pristine Cu(100), ordered monolayer of the phosphonic acid C8H19O3P (R-PO(OH)2 → RPO3H* + ½ H2, R = octyl), 3.94 molecules per nm², 1 per cell; BEEF-vdW on rev-vdW-DF2 geometries (remark: not checked against measurements); SAM formation energy per molecule vs the unfunctionalized surface and gas-phase precursor (negative if exothermic): -1.63 eV; work function of the bare surface: 4.77 eV